Crystal	Space group	Case	Method	Remark	q$_{max}$ (stable charge states) [e]	Minimum stable charge state [e]
zinc blende GeSi	F$\bar{4}$3m	point defect $\mathrm{Cd_{Ge}}$	HSE06	-	0.00	-2
β-Si3N4	P63/m	interstitial Pd	r²SCAN with HSE06 band edges	a lower state may be missing; a further charge may be stable	2	-2
ferroelectric LiNbO$_3$	-	point defect $\mathrm{Zr_{Nb}}$	DD-RSH-CAM	a further charge may be stable; this method missed its lab check	3	-1
C	Fd-3m	Zr on C's site	DD-RSH-CAM	-	1	-1
B-Ta2O5	C2/c	interstitial Pd	DD-RSH-CAM	a further charge may be stable; a lower state may be missing; this method missed its lab check	4	0.00
rutile GeO$_2$	P4$_2$/mnm	point defect $\mathrm{N_{i}}$	HSE06	a lower state may be missing; this method missed its lab check	1	-1
rutile TiO$_2$	P4$_2$/mnm	point defect $\mathrm{Cl_{O}}$	r²SCAN with HSE06 band edges	a further charge may be stable; this method missed its lab check	1	0.00
3C-SiC	F$\bar{4}$3m	point defect $\mathrm{Sc_{Si}}$	HSE06	a further charge may be stable; not checked against measurements	0.00	-1